| formula | symmetry | case | functional | remark | result |
|---|---|---|---|---|---|
| β-Ga2O3 | #12 | Al–O complex (Al_Ga–O_i), charge -1, spin 1/2, on the Ga site with 6 O at a mean 2.00 Å, about C1 symmetry, nucleus: O with 3 Ga at 1.87 to 1.93 Å and 1 O at 2.13 Å, 2.13 Å from the atom with the most spin | DD-PBE0 on HSE06 geometries | this charge is never the stable one | ¹⁷O hyperfine coupling (A_xx + A_yy + A_zz)/3 -50.8 MHz; uniaxial hyperfine constant b of the oxygen-17 nucleus (A∥ = a + 2b) -29.0 MHz; nuclear quadrupole coupling constant of ¹⁷O 2.95 MHz; ∫(ρ↑ − ρ↓) dV over the atom's Voronoi cell 0.159 electrons |
| pristine MgO(100) | - | surface O atom (bonded to 5 Mg, and to Ga of the adsorbate; 0.2 Å above the adsorbate-free surface's top heavy atom) beside intact adsorbed GaMe3, surface coverage 0.71 nm⁻² | PBEsol ΔSCF on r²SCAN+rVV10 geometries | its lab check passed, but had no case like this | binding energy E_b of the oxygen 1s level with respect to the vacuum level of the surface without adsorbates (calibrated to one measured line) 534.57 eV; O 1s relative binding energy (substrate line set to zero) 0.53 eV |
| NH3 adsorbed on ethylbenzene-precovered Mo(110) (1.1 PhEt/nm²) | - | 1.75 nm² cell, PhEt: ethylbenzene | r²SCAN+rVV10//rev-vdW-DF2 | the same calculation in rev-vdW-DF2 missed its lab check on clean surfaces | adsorption energy, with more negative values meaning stronger binding -1.10 eV |
| CH3CC* → CH2CC* + H* on Ru(0001) | - | - | rev-vdW-DF2 | - | TS C···H distance (bond cleavage) 1.59 angstrom; magnitude of the imaginary frequency at the transition state in the rigid-slab approximation 912 1/cm; net charge on the adsorbate at the saddle point (Bader partitioning) -0.73 e; zero-point energy correction to the forward activation energy -0.16 eV |
| CH3CH2I* → CH2CH2I* + H* on W(110) | - | - | optB88-vdW//rev-vdW-DF2 | not checked against measurements | reaction energy with each species adsorbed separately -0.41 eV |
| monoclinic HfO2 | - | F–H complex (F_i–H_i), charge 0, C1 symmetry, atom: the defect's F, with 3 Hf and 6 O as neighbours | r²SCAN | - | on-site force constant along the stiffest axis (all other atoms fixed) 17.3 eV/Å²; middle eigenvalue of the on-site force-constant matrix with all other atoms held fixed 10.2 eV/Å²; lowest eigenvalue of the single-atom Hessian (all other atoms frozen) 3.62 eV/Å² |
| Al adatom on the CsCl-type RhAl(211) surface with mixed Al/Rh termination | - | unreconstructed | RPBE | not checked against measurements; this ideal face wouldn't be stable in equilibrium | E_form^eff (T = 300 °C, vs. bulk crystal at exact stoichiometry) 0.20 eV |
| dissociation step *CCHCHCO → *CHCHC + *CO on the (211) facet of Rh | - | - | rev-vdW-DF2 | - | transition-state C–C bond length for the bond being broken 1.77 angstrom; magnitude of the imaginary frequency at the transition state in the rigid-slab approximation 406 1/cm; net charge on the adsorbate at the saddle point (Bader partitioning) -0.56 e; zero-point energy correction to the forward activation energy -0.02 eV |
| bare NiSi(010), in the setting Pnma, whose b is the shortest axis | - | surface Si atom (bonded to 4 Ni and Si, and to Si of the adsorbate; 0.1 Å above the adsorbate-free surface's top heavy atom) beside reacted SiH4 (split into SiH3 (on Ni and Si) and H (on Si)), coverage 0.89 per nm² | r²SCAN ΔSCF on r²SCAN+rVV10 geometries | its lab check passed, but had no case like this; the thin slab distorts; the surface is metastable, as it has a lower form; other products may be lower | E_B(Si 2p3/2) (E_F = 0, calibrated to one experimental line) 99.23 eV; Si 2p3/2 relative binding energy (substrate line set to zero) -0.33 eV; initial-state component of the Si 2p3/2 binding energy shift with respect to the substrate line -0.27 eV; final-state contribution to the Si 2p3/2 core-level shift relative to the substrate peak -0.06 eV |
| Si-I | - | Ge–N complex (Ge_Si–N_Si), charge 0, spin 1/2, about C3v symmetry, nucleus: Si with 3 Si at 2.34 to 2.35 Å and 1 Ge at 2.37 Å, 2.37 Å from the atom with the most spin, mean of 3 alike | r²SCAN on HSE06 geometries | sensitive to the k-mesh; the isotropic part lacks core polarization | isotropic hyperfine constant a(²⁹Si) 3.61 MHz; ²⁹Si anisotropic hyperfine parameter b (with A∥ = a + 2b) -2.54 MHz |
| diamond-cubic Ge | Fd-3m | As on Ge's site next to interstitial F, in its lowest form at each charge | r²SCAN | - | P_min (q = 0), lowest principal value of the elastic dipole tensor P_ij (P > 0 for expansion) 3.9 eV; middle principal value of the elastic dipole tensor P_ij at q = 0 (positive = expands the crystal) 3.9 eV; elastic dipole tensor, max. principal value (q = 0, > 0 for expansion) 4.8 eV |
| vacancy-compensated Lu-doped ZrO2 (monoclinic, P21/c) with 6.25% Lu on cation sites and 1.56% vacancies on O sites | - | cell and ions relaxed to zero stress, single Zr30Lu2O63 SQS cell | HSE06 on r²SCAN+rVV10 geometries | not checked against measurements | calculated bandgap energy (counting any defect levels) 5.03 eV |
| clean Si(001)-(2×1) surface with a nearby Ge atom in the nearest equivalent top site without a bond to the reaction site | - | reaction SiH4(g) → SiH3* + H* (dissociative adsorption) at the two atoms of one dimer (bare Si and bare Si), 2.36 nm² supercell | transition-state theory on r²SCAN+rVV10 | this method missed its lab check on barriers | log10 of the surface reaction rate constant in s⁻¹, starting from the adsorbed state, at 800 °C 11.0; log10 of the surface reaction rate constant in s⁻¹, starting from the adsorbed state, at 1000 °C 11.2 |
| gaseous C(OH) | - | name: hydroxocarbon | ωB97M-V//ωB97X-D3(BJ) | - | spin multiplicity of the lowest electronic state 2 |
| a free-standing (011) film of 5 cation layers cut from polar orthorhombic (Pca21) ZrO2 | - | polar axis c, bare | r²SCAN+rVV10 | not checked against measurements; it may have no barrier to the lower form; only metastable | polar displacement ratio u_mid/u_bulk (mid-film component along u_bulk) 76 %; absolute in-plane polar displacement of the cations with respect to the anions at mid-film 0.240 angstrom; surface-normal component of the polar displacement at mid-thickness (cations vs. anions, toward the positive face) 0.079 angstrom |
| pristine TiN(100) | - | reaction [C2H6N]* + Ru(dmbd)(CO)3 → [C2H6N]Ru(dmbd)(CO)2* + CO (Ru(dmbd)(CO)3 = tricarbonyl(2,3-dimethylbutadiene)ruthenium) at a full inhibitor layer of bis(dimethylamino)dimethylsilane (bound by SiMe2(NMe2)2 → SiC4H12N* + C2H6N*; 1.1 per nm²), surface cell area 1.78 nm² | rev-vdW-DF2//r²SCAN+rVV10 | not checked against measurements; its electronic state is in doubt | ΔE_rxn (separated reactants → adsorbed products) 0.78 eV |
| zinc-blende InP | F-43m | H migration by the interstitial mechanism, path: the lowest for long-range travel, charge +1 | r²SCAN | this method missed its lab check | lowest eigenvalue of the saddle-point elastic dipole tensor relative to the orientation-averaged ground state (positive for lattice expansion) -8.8 eV; ΔP_2 (ΔP_1 ≤ ΔP_2 ≤ ΔP_3), principal values of the saddle-point elastic dipole minus the orientation-averaged ground-state dipole, positive = expansive -1.8 eV; max. principal value of the migration dipole tensor, transition state minus orientational average of the ground state (> 0 for expansion) -1.4 eV |
| gaseous MoF5 | - | name: molybdenum pentafluoride | ωB97X-D3(BJ) | - | Hirshfeld charge of the molybdenum atom 1.08 e; lowest Hirshfeld (stockholder) charge at any one fluorine centre -0.27 e; highest q_Hirshfeld among the F atoms -0.17 e; Hirshfeld spin density on Mo 0.78; lowest Hirshfeld spin population among the fluorine atoms -0.01; highest Hirshfeld atomic spin density on any F atom 0.07 |
| SiMe3(NHSiMe3) adsorbed on a free monolayer of MoS2, with one top S in 16 missing | - | coverage 0.72 per nm², intact | r²SCAN+rVV10 | - | surface deformation energy 0.00 eV; adsorbate deformation energy 0.01 eV; interaction energy between the deformed adsorbate and the deformed surface -0.63 eV; non-local dispersion part of the adsorption energy -0.50 eV |
| AlAs (110) surface, otherwise clean | - | reaction PH3(g) + CH3* → PH2* + CH4(g) (exchange with a surface group; the molecule's H atom bonds to the surface group's C atom, and the rest of the molecule stays on the surface) at a surface Al atom, H on an adjacent As, 1.36 nm² surface cell | rev-vdW-DF2//r²SCAN+rVV10 | not checked against measurements | adsorption energy before reaction (negative if bound) -0.97 eV; ΔE_rxn from the separated reactants to the separated products -0.59 eV; ΔE_rxn from the separated reactants to the adsorbed products, prior to desorption -0.78 eV; desorption energy of the gas-phase product 0.19 eV |
| atomic I adsorbed on Sc/Si-terminated ScSi(010) (axes c < a < b) | - | - | rev-vdW-DF2 | this method missed its lab check on binding energies; the program warned about an electronic state | harmonic free energy of adsorption at 10 Pa and 200 °C -2.87 eV; harmonic free energy of adsorption at 10 Pa and 300 °C -2.67 eV; harmonic free energy of adsorption at 10 Pa and 400 °C -2.47 eV |
| AlClF* → AlF* + Cl* on Al/Ir-terminated IrAl(110) | - | - | r²SCAN+rVV10//rev-vdW-DF2 | this method puts whole depositions too far uphill | reaction energy with each species adsorbed separately 0.24 eV |
| the gas-phase dissociation FeF(CO)2⁺ → FeF(CO)⁺ + CO | - | - | ωB97M-V//ωB97X-D3(BJ) | not checked against measurements | D(0 K) 1.09 eV |
| amorphous Si3N4, surface groups: 4.3 NH2/nm² + 4.3 NH/nm² | - | reaction N-H* + HfCl4 → N-HfCl3* + HCl at a full inhibitor layer of dichlorodimethylsilane (bound by SiMe2Cl2 + H* → SiC2H6Cl* + HCl; 2.6 per nm²), cell footprint 1.16 nm², gas pressure set to 10 Pa | transition-state theory on optB88-vdW//r²SCAN+rVV10 | not checked against measurements; its edge-sharing tetrahedra may be unusually reactive; one patch of a glass that a learned potential made; the slab has a lower form; with estimated vibrations | log10 of the net rate per site in s⁻¹ at 150 °C, for this reaction in the absence of competing ones -11.1; log10 of the net rate per site in s⁻¹ at 250 °C, for this reaction in the absence of competing ones -9.4; log10 of the net rate per site in s⁻¹ at 350 °C, for this reaction in the absence of competing ones -8.3 |